Computed values

[DFT (r2SCAN)] BaSr2(PO4)2 in R-3m: ε_elec from r2SCAN = 3.02